r2SCAN+rVV10 shifted to the HSE06 gap gives Rb₃Ho₂BiS₆ (C2/m, #12) an index of refraction at 589 nm for light polarized perpendicular to the ab-plane of 2.32, a refractive index along the b axis at 589 nm of 2.49 and an a-axis refractive index at 589 nm of 2.50.